First-principles data

Task: estimate the sX-LDA result for Si7C (I-42m) (at 7.5 GPa).
Answer: calculated Eg 0.56 eV

Task: estimate the r2SCAN result for Ti2VGe6 (C222).
Answer: N(E) within ~0.2 eV of EF 0.376 states/eV per atom

Task: estimate the r2SCAN result for tetragonal TaPtZn2 (P4mm, tetragonal).
Answer: ab-plane electron-phonon resistivity at 300 K 19.79 μΩ cm, c-axis electron-phonon resistivity at 300 K 15.88 μΩ cm, electron-phonon coupling constant λ 0.359 and electron MFP at 300 K 13.63 nm

Task: estimate the SevenNet-0 (machine-learned potential) result for hexagonal MoRu3Co2 (P-6m2, hexagonal).
Answer: formation energy from the elements 0.08 eV per atom

Task: estimate the r2SCAN result for monoclinic Si2GeC (Cm, monoclinic).
Answer: V/N 14.9 A^3/atom

Q: What does MS-B86bl give for CaY2Pt3 (P4/mmm)?
A: The N(E) within ~0.4 eV of EF is 0.461 states/eV per atom.

Q: What does SOGGA give for tetragonal ordered W0.5Mo0.5Pt (P4/mmm, tetragonal)?
A: The Debye temperature ΘD from the average sound velocity is 404.0 K.

Task: estimate the BEEF-vdW result for triclinic Au2P2Se3S (P1, triclinic).
Answer: V/N 25.7 A^3/atom

Task: estimate the PET-MAD-S 1.6 (machine-learned potential) result for monoclinic ordered Ta0.75Nb0.25Pd2 (C2/m, monoclinic).
Answer: V/N 15.5 A^3/atom

Q: What does PET-MAD-S 1.6 (machine-learned potential) give for tetragonal Zr2MoAu (P4/mmm, tetragonal) (sheared by +0.75% between the [100] and [001] axes) (remark: without LO-TO splitting)?
A: The maximum zone-center phonon frequency (no LO-TO splitting) is 221 1/cm.

Q: What does rev-vdW-DF2 give for orthorhombic ordered In0.4Ga0.6N (Imm2, orthorhombic)?
A: The average electron effective mass is 0.07 mₑ.

Q: What does r2SCAN give for tetragonal ScTiZr6Cu4 (I4mm, tetragonal)?
A: The N(E) within ~0.4 eV of EF is 0.690 states/eV per atom.

Q: What does SG4 give for CuZnIn (F-43m)?
A: The V/N is 17.7 A^3/atom.

Q: What does LDA give for orthorhombic TiV2Co6Sn3 (Immm, orthorhombic) (under 16 GPa)?
A: The net spin moment is 0.51 μ_B/atom.

Q: What does r2SCAN give for rhombohedral Al2GaP3 (R3, rhombohedral)?
A: The formation energy from the elements is -0.67 eV per atom.

Task: estimate the r2SCAN result for trigonal HfNb3C2N2 (P3m1, trigonal).
Answer: calculated Eg 0.00 eV